{"formula": "Zr4Cr4Si7", "sg": "I4/mmm", "case": "no spin", "xc": "r2SCAN meta-GGA", "heat of formation [eV atom⁻¹]": -0.6}
{"formula": "ScSbTe3", "sg": "Pnma, no. 62", "xc": "r2SCAN+rVV10", "heat of formation [eV atom⁻¹]": -0.8}
{"formula": "SrSb2 (strontium antimonide)", "sg": "P21/m, no. 11", "xc": "rev-vdW-DF2", "heat of formation [eV atom⁻¹]": -0.7}
{"formula": "cubic disodium sulfide", "xc": "r2SCAN+rVV10", "heat of formation [eV atom⁻¹]": -1.3, "experimental value": "formation enthalpy -92.4 kcal/mol, or -1.34 eV/atom (298 K)"}
{"formula": "intermetallic EuHg3", "sg": "P63/mmc, no. 194", "xc": "r2SCAN meta-GGA", "heat of formation [eV atom⁻¹]": -0.5}
{"formula": "PtGeSe", "sg": "Pca21", "xc": "r2SCAN meta-GGA", "heat of formation [eV atom⁻¹]": -0.6}
{"formula": "CsCl-type lead sulphide", "xc": "r2SCAN meta-GGA", "heat of formation [eV atom⁻¹]": -0.4, "experimental value": "PbS (galena, Fm-3m): formation enthalpy -24 kcal/mol (298 K)"}
{"formula": "intermetallic Fe7Al12", "sg": "P-1, no. 2", "xc": "r2SCAN meta-GGA", "heat of formation [eV atom⁻¹]": -0.2}